compound & symmetry & functional & remark & E_form [eV per atom] \\
\hline
Cd4S3Te & R-3m & r²SCAN+D3(BJ)-ATM & doubtful: it includes the strain energy of another functional's geometry & -0.66 \\